Ta2VIr3Ge3 (Imm2, #44) by r2SCAN with the gap of HSE06, with independent particles -> film k at 365 nm 2.33, 365 nm refractive index (RI) of the film 4.00